Simulation summary

When trigonal Al₆PAs₃Sb₂ in #156 (4 GPa) is calculated with optB88-vdW, the harmonic average of the effective mass of holes over crystal directions is 0.290 m_0. When Cu2InGaO4 in Pnnm (+2% biaxial strain in the (100) plane) is calculated with GLLB-SC (remark: doubtful), the harmonic average of the effective mass of holes over crystal directions is 2.912 m_0.